Q: What does DFT (PBEsol) give for SiZn4 (Im-3m)?
A: The softest optical mode frequency at q = 0 (negative if unstable) is 16.91 cm^-1.

Task: estimate the HSE06 hybrid DFT result for Al2As4SnZn (I-42m).
Answer: calculated energy band gap 1.61 eV